Ca2W3O8 in Cm by r2SCAN+U with spin–orbit coupling -> thermopower of the undoped material at 900 K assuming DOS-proportional scattering 250 μV K⁻¹
skutterudite IrSb$_{3}$ by HSE06 with spin–orbit coupling -> thermopower of the undoped material at 600 K assuming DOS-proportional scattering 574 μV K⁻¹, thermopower of the undoped material at 900 K assuming DOS-proportional scattering 372 μV K⁻¹